First-principles data

underdense amorphous InGaZnO4 of density 5.53 g/cm³, O atom (bonded to 1 Ga and 3 Zn; 3.87 Å from the defect) at an O vacancy holding two H (charge 0; as two H on metals; the missing O was bonded to 4 In; nearest metals In at 2.1 Å, In at 2.3 Å, In at 2.3 Å, In at 2.5 Å and Zn at 3.5 Å)
functional: r2SCAN
remark: not checked against measurements; a learned potential made the glass; the structure isn't a minimum in HSE06; with the core hole its sign may differ
initial-state O 1s binding-energy shift (relative to its element's mean in the defect-free film): 0.05 eV
initial-state O 1s binding-energy shift (relative to the same atom without the defect): -0.14 eV